First-principles data

WCuO3 (P4mm, no. 99) by r2SCAN => volume 13 Å³ per atom
Ta6Ni7 (R-3m) by r2SCAN => volume 14 Å³ per atom
MoAl2BO6 (Pnma, no. 62) by r2SCAN+U => volume 9 Å³ per atom
MgV2O10P2 (C2/m, no. 12) by r2SCAN+U => volume 12 Å³ per atom
AgGeF3 (P2_1/c, no. 14) by r2SCAN => volume 15 Å³ per atom
V2FeLiO7 (Cc, no. 9) by r2SCAN+U => volume 13 Å³ per atom
Li4MnTe3 (P-3m1) by HSE06+D3 => volume 23 Å³ per atom
MoFeMn2O6 (R3, no. 146) by r2SCAN+U => volume 11 Å³ per atom